Computed values

Calculations on monoclinic ordered Rb0.4Na0.6H (space group No. 12) with r2SCAN meta-GGA yield an electron density-of-states effective mass of 0.62 m_0, a 300 K effective density of conduction-band states NC of 1.2e+19 cm⁻³, an energy separation between the two lowest conduction bands of 0.88 eV, a hole effective mass of 3.4 m_0, a hole density-of-states effective mass of 6.2 m_0 and a valence band effective density of states Nv at room temperature of 3.9e+20 cm⁻³.

With r2SCAN meta-GGA, we obtain for cubic Ta2ZnN4 (space group No. 227) an electron density-of-states effective mass of 0.37 m_0, a 300 K effective density of conduction-band states NC of 5.7e+18 cm⁻³, an energy separation between the two lowest conduction bands of 0.00 eV, a hole effective mass of 0.58 m_0, a hole density-of-states effective mass of 1.0 m_0 and a valence band effective density of states Nv at room temperature of 2.6e+19 cm⁻³.